formula	space group	case	method	remark	result
Sc10FeRu	P-1	-	PET-OMat-S (machine-learned potential)	-	VRH shear modulus G 29.11 GPa; modulus of elasticity (Hill average) 74.95 GPa; max. Γ phonon freq. (computed cell) 255.9 cm^-1; enthalpy of mixing ΔH_mix from the C2/m end members Sc5Fe and Sc5Ru 5.019 meV per atom; isotropic Poisson ratio (VRH) 0.287; polycrystalline longitudinal elastic wave velocity vl 5.045 km/s
Ba2Ga3Sn5	P-4m2	neutral Ba vacancy, 30-atom cell	PBEsol	-	electronic DOS in a window of about ±0.4 eV centered on the Fermi energy 0.434 states/eV per atom
Y3CuO6	P-1, no. 2	scandium on the yttrium site (6-fold site), 1 out of 9	r2SCAN	-	calculated largest gap near EF 3.063 eV; calculated energy gap between occupied and unoccupied states 1.085 eV
InGaTe2	I4/mcm	(101) surface, 7.8 Å film	r2SCAN	doubtful: it includes the strain energy of another functional's geometry	specific surface energy 0.36 J/m^2
Y2Cu2O5	C2/m	(010) surface, 7.8 Å film	r2SCAN	-	specific surface energy 1.25 J/m^2
MoPO4F	C2/c, no. 15	-	PBEsol	-	crystal density 3.855 g/cm3; ⟨dNN⟩ 1.666 Å; average distance from Mo to its 6 nearest neighbors 1.988 Å
Zr8In4Al3Ga	I4/mmm	-	r2SCAN	-	formation energy from the elements -0.49 eV per atom
Mg3Zn8Sn	P3m1, no. 156	neutral hydrogen interstitial defect, pure-element reservoirs, 36-atom supercell	PET-OMat-S (machine-learned potential)	-	formation energy 0.70 eV
ScSe2	-	neutral selenium vacancy (3-fold site) in a sheet, calculated in a cell of 36 atoms	HSE06	-	E_vac − E_CBM 4.00 eV
Ti2IrGe2 (100) surface	P4/mnc, no. 128	6.4 Å thick film	r2SCAN+SOC	-	electronic DOS in a window of about ±0.2 eV centered on the Fermi energy 0.585 states/eV per atom
Zr2TiPt4Si4	Immm	-	r2SCAN	-	electronic DOS in a window of about ±0.4 eV centered on the Fermi energy 0.335 states/eV per atom; VRH shear modulus G 91.75 GPa; modulus of elasticity (Hill average) 237.9 GPa; enthalpy of mixing ΔH_mix from the Immm end members Zr3Pt4Si4 and Ti3Pt4Si4 42.93 meV per atom; isotropic Poisson ratio (VRH) 0.297; polycrystalline longitudinal elastic wave velocity vl 5.480 km/s
rock-salt InN	Fm-3m	Mg substituting for In, 1 in 16	PBEsol	-	energy of substitution -1.09 eV
Ge2Te3	R-3m, no. 166	-	WC	-	electronic DOS in a window of about ±0.2 eV centered on the Fermi energy 0.528 states/eV per atom
RhPd4Ni4	I4/mmm, no. 139	-	r2SCAN+rVV10	-	average volume per atom 12.9 Å³ per atom
La2AgZn4Ge3	P-4m2	neutral Zn vacancy (site 1 of 3), 30-atom cell	HSE06	-	electronic DOS in a window of about ±0.4 eV centered on the Fermi energy 0.267 states/eV per atom
Ru2IrSi3	P4/mmm, no. 123	-	r2SCAN	-	formation energy from the elements -0.50 eV per atom